Computed values

## InP(110) (clean surface), reaction H2O(g) → OH* + H* (dissociative adsorption; OH goes to the In atom and H to the P atom) at two top atoms that face each other across a trough (bare In and bare P), lateral cell size 1.47 nm²
r²SCAN+rVV10 results
length of the new O-In bond in the product: 2.06 Å
length of the new H-P bond in the product: 1.42 Å